LAK on r2SCAN geometries gives an H atom (neighbours Zn at 1.73 Å (which has 3 O), In at 1.87 Å (3 O); nearest O at 2.65 and 2.69 Å) at an O vacancy holding one H (charge +1; as H on metal; the missing O was bonded to 2 In and 1 Ga; nearest metals Ga at 1.9 Å, In at 2.4 Å, In at 2.9 Å, Zn at 3.3 Å and Zn at 4.0 Å) in amorphous InGaZnO$_{4}$ with a low mass density of 4.75 g cm⁻³ (remark: such values missed their lab check, which had only other elements; a learned potential made the glass) a quadrupolar coupling C_Q(²H) of 0.052 MHz and a η$_{Q}$ of 0.55.